In experiments on Mg0.5Zn0.5O (alloy), the band gap is 4.5 eV (film). We ran hybrid DFT (HSE06) on ZnMgO2 (space group Pmc21, #26) and found that its theoretical band gap is 3.9 eV.
We ran hybrid DFT (HSE06) on TiSe5 (space group Cmcm, #63) and found that its theoretical band gap is 0.0 eV.